At the RPBE//rev-vdW-DF2 level, the reaction Ru(CH2CHCHCH2)(PhEt)* + O* → Ru(CH2CHCHCH2)* + cyclo[C(CH2CH3)CH(O)CHCHCHCH]* on Ru(10-15) precovered with 5.9 O per nm² (1.69 nm² cell, PhEt: ethylbenzene) (remark: the layer rearranges into a higher form than its reference, and a lower one may exist; the search may have missed a lower arrangement of the layer; the clean surface's value is doubtful; only an estimate, as no saddle converged; the clean surface's cell may differ in width; it binds differently on the clean surface) shows an energy of the transition state less that on the clean surface, both relative to the gas of 0.74 eV. At the r2SCAN+rVV10//rev-vdW-DF2 level, the CH3CH2I* → CH2CH2I* + H* step on the (111) facet of Ir precovered with 1.9 hfac per nm² (1.61 nm² cell, hfac: hexafluoroacetylacetonate) (remark: the same calculation in rev-vdW-DF2 missed its lab check on clean surfaces' barriers; the clean surface's cell may differ in width) shows an energy of the transition state less that on the clean surface, both relative to the gas of 0.42 eV.